formula & space group & theory & result \\
\hline
monoclinic Br1 Co1 I1 & Cc & r²SCAN+U & shear elastic modulus 5 GPa; E 13 GPa \\
tetragonal Te4 V1 & P4/mcc & r²SCAN+rVV10 & maximum on-site magnetic moment 1.83 μB; saturation magnetization 0.00 T; energy of the lowest non-ferromagnetic order relative to the ferromagnetic state -58 meV per magnetic atom \\
trigonal Nb2 O6 Ti1 (10-10) surface & P321 & r2SCAN & γ_surf 1.10 J/m² \\
V2SiO4 & Imma & r2SCAN & E_form -2.60 eV atom⁻¹ \\
orthorhombic O6 Ti2 V1 & Ima2 & r²SCAN+U & maximum on-site magnetic moment 0.76 μB; saturation magnetization 0.11 T; energy of the lowest non-ferromagnetic order relative to the ferromagnetic state 1 meV per magnetic atom \\
orthorhombic B2 C2 Mg1 & Pnnm & the RPA on formation and cohesion (on r²SCAN's orbitals) & compound formation energy from RPA total energies -0.25 eV atom⁻¹; cohesive energy in the random-phase approximation 5.60 eV atom⁻¹ \\
CuCo3O4 & C2/m & r²SCAN+U & theoretical E_g^dir 0.98 eV \\
monoclinic Ac1 Mo2 O12 Ra4 Th1 & P2/m & HSE06 & bulk modulus B 129 GPa; shear modulus (HSE06) 52 GPa; Young's modulus E from the HSE06 hybrid functional 137 GPa \\